1. PdRu [P3̄m1], 2 + 2 superlattice: DFT-HSE06 density of states within about 0.4 eV of the Fermi level 0.810 states/eV per atom
2. TiNbPt2Si2 [Pmc21], 1 + 1 superlattice: DFT-r2SCAN (remark: doubtful: the average over energy may be far from the value at the Fermi level itself, and can even change the other way) density of states within about 0.4 eV of the Fermi level 0.507 states/eV per atom
3. LaScZr2P4 [P2/m], 1 + 1 superlattice: rSCAN density of states within about 0.4 eV of the Fermi level 0.365 states/eV per atom
4. YSiGe [P6/mmm], 4 + 4 superlattice: HSE12s density of states within about 0.4 eV of the Fermi level 0.452 states/eV per atom